r²SCAN predicts that Al₅Ni₃Hf₂ in Cmc2₁, No. 36 has a shear modulus μ of 74 GPa and an elastic modulus of 190 GPa.
the study of doping limits (r2SCAN, against HSE06's band edges) predicts that Sn₂BaS₅ in Pccn, No. 56 has a p-type dopability limit above the valence band edge of 0.73 eV.